DFT results

OH-terminated amorphous SiO₂ (4.1 OH nm⁻²), etch step (*O)3SiF + CH3F(g) → (*O)2SiF2 + *OCH3 (CH3F breaking the Si-O back bond), cleavage of the 1.63 Å bond of the Si initially coordinated by F at 1.58 Å and O at 1.60, 1.61 and 1.63 Å, cell area 1.45 nm²
functional: HSE06-D3(BJ)//r2SCAN+rVV10 with a ωB97M-V cluster correction
remark: not checked against measurements; one patch of a glass that a learned potential made; one site of one small amorphous model; the reference surface relaxed to a lower form; the surface is metastable, as it has a lower form
adsorption energy before reaction (negative if bound): -0.37 eV
reaction energy (from the separated reactants to the product): -1.42 eV

bcc niobium, Cu_Nb defect
functional: r²SCAN
remark: the same calculation in PBEsol missed its lab check
isotropic principal value of the elastic dipole (positive if it expands the crystal): -6.5 eV

bond scission in CH₃C(CH)CH₂* yielding CH₃C(CH)CH* + H* on hexagonal MoSi₂(101̄1) terminated by Si atoms
functional: optB88-vdW//rev-vdW-DF2
remark: the same calculation in rev-vdW-DF2 missed its lab check
activation barrier from the adsorbed reactant: 0.69 eV

titanium nitride (Fm3̄m, cubic), step edge parallel to [011] between (100) terraces, vicinal (9 1̄ 1), terrace width = 13.4 Å, step height = 1 layer, unreconstructed, minimum-energy edge termination (PBEsol, midpoint μ), CN_min = 3 (N), N excess vs bulk + terraces = 0.5 atoms/period
functional: PBEsol
remark: the same calculation in r2SCAN+rVV10 missed its lab check
step formation energy per period (chemical potentials midway between the pure elements' limits): 1044 meV
step formation energy per length (chemical potentials midway between the pure elements' limits): 350.7 meV/Å
step formation energy per period (Ti-rich, at pure Ti's chemical potential): 2016 meV
step formation energy per period (N-rich, at pure N's chemical potential): 72 meV

EtOH adsorbed on Si(100)-(2×1), with one Cl on each dimer atom, molecular adsorption, coverage 0.85 nm⁻²
functional: HSE06-D3//r2SCAN+rVV10
remark: not checked against measurements
adsorption energy (negative if bound): -0.23 eV

amorphous Al₂O₃ surface with an OH density of 7.2 nm⁻², reaction MoOF4 → MoOF3* + F* at a full inhibitor layer of acetic acid (bound by AcOH + OH* → C2H3O2* + H2O; 5.4 per nm²), 1.11 nm² periodic slab model
functional: r2SCAN+rVV10
remark: an unconfirmed saddle; one patch of a glass that a learned potential made; the reference layer relaxed to a lower form; the slab has a lower form
Bader charge of the reacting Al atom at the transition state: 2.59 e
Bader charge of the reacting O atom at the transition state: -1.45 e
Bader charge of the reacting F atom at the transition state: -0.91 e

free-standing (011) slab of polar orthorhombic (Pca21) ZrO₂ with 8 cation layers, polar axis [001], F-substituted surfaces, 2 O per 38 Å² on each face exchanged for 2 F apiece
functional: r2SCAN+rVV10
remark: not checked against measurements; it may have no barrier to the lower form; only metastable
mean bond length of F bound to 1 cation (at the polarization's positive face): 1.89 Å
mean Bader charge of F bound to 1 cation (at the polarization's positive face): -0.66 e
mean bond length of F bound to 2 cations (at the polarization's positive face): 2.16 Å
mean Bader charge of F bound to 2 cations (at the polarization's positive face): -0.79 e
mean bond length of F bound to 3 cations (at the polarization's positive face): 2.26 Å
mean Bader charge of F bound to 3 cations (at the polarization's positive face): -0.78 e

amorphous indium gallium zinc oxide (In:Ga:Zn = 5:1:3 in atomic ratio) with interstitial chlorine, at a site where it rests at charge -1 as a chloride ion, with Cl bonded to Zn at 2.54 Å, Zn at 2.54 Å, Zn at 2.62 Å, In at 2.93 Å, Fermi level at the conduction band minimum, against ½Cl2
functional: r²SCAN
remark: a learned potential made the glass; not checked against measurements; one site in one model
formation energy (charge -1): -0.94 eV

Cl at an interstitial site in amorphous In-Ga oxide (In:Ga = 1:2 at. ratio), EF at the CBM, referenced to ½Cl₂
functional: HSE06
remark: a learned potential made the glass; not checked against measurements
standard deviation over sites of the formation energy (charge -1): 0.16 eV

gas-phase dissociative electron attachment e⁻ + AcOtBu → tBu + OAc⁻, parent molecule: tert-butyl acetate
functional: PBE0-D3(BJ)//ωB97X-D3(BJ)
remark: not checked against measurements
thermochemical threshold energy at 0 K: 0.42 eV

O at an interstitial site in amorphous Ga-Zn oxide (Ga:Zn = 1:2 at. ratio), peroxide-type site, coordination in charge state 0: O_a (Ga 1.95 Å, Zn 2.07 Å, Zn 2.25 Å), O_b (Zn 2.07 Å, Zn 2.09 Å)
functional: HSE06
remark: a learned potential made the glass; not checked against measurements, and a related check on crystals missed; a single hole may be bound too weakly; one site in one model
transition level below conduction band (0/-1): 1.39 eV
transition level below conduction band (-1/-2): 1.64 eV
transition level above valence band (0/-1): 1.37 eV
transition level above valence band (-1/-2): 1.12 eV

non-crystalline InGaZnO₄ formed by cooling at 270 kelvin per picosecond, In atom (with a share of the trapped electrons; neighbours O at 2.22, 2.25, 2.25, 2.28 and 2.30 Å; nearest metal Ga at 2.92 Å; 1.92 Å from the defect) at an O vacancy (charge 0; the missing O was bonded to 1 In, 1 Ga and 2 Zn; nearest metals Ga at 1.5 Å, In at 1.9 Å, Zn at 2.2 Å, Zn at 2.5 Å and In at 3.5 Å)
functional: LAK on r2SCAN geometries
remark: such values missed their lab check, which had only other elements; a learned potential made the glass
quadrupole coupling C_Q of ¹¹⁵In: -143 MHz
field-gradient asymmetry η: 0.27

a-In–Ga–Zn–O with cation ratio In:Ga:Zn = 5:1:6, O atom (bonded to 1 In, 1 Ga and 2 Zn; 2.82 Å from the defect) at an O vacancy (charge 0; the missing O was bonded to 1 In, 1 Ga and 1 Zn; nearest metals Zn at 1.5 Å, Ga at 1.7 Å, In at 2.7 Å, Zn at 3.2 Å and Zn at 3.4 Å)
functional: HSE06 on r2SCAN geometries
remark: such values missed their lab check; a learned potential made the glass; it may ionize in a larger cell
quadrupole coupling C_Q of ¹⁷O: 2.56 MHz

4H-SiC (P63mc), Cl on C's site next to Mg on Si's site, 4H polytype, charge -1, C1 symmetry, local vibrational mode: the only one, mostly of atoms other than the defect's Mg
functional: r²SCAN
remark: may lie within the host's longitudinal optical band
harmonic wavenumber: 966 cm-1

dissociation of adsorbed SiFN(CH₃)₂ into adsorbed SiN(CH₃)₂ and F on the Co/Si-terminated CoSi(100) surface
functional: harmonic transition-state theory on optB88-vdW//rev-vdW-DF2
remark: the same calculation in rev-vdW-DF2 missed its lab check on barriers
log10 of the forward rate constant in s⁻¹ (200 °C): 5.3
log10 of the forward rate constant in s⁻¹ (300 °C): 6.6
log10 of the forward rate constant in s⁻¹ (400 °C): 7.5
log10 of the backward rate constant in s⁻¹ (300 °C, per site at unit coverages): 11.4

amorphous gallium zinc oxide with an atomic Ga:Zn ratio of 5:1, O atom (bonded to 3 Ga at 1.86 to 1.88 Å), defect-free quenched configuration #1
functional: LAK on r2SCAN geometries
remark: such values missed their lab check; a learned potential made the glass
quadrupole coupling C_Q of ¹⁷O: 5.09 MHz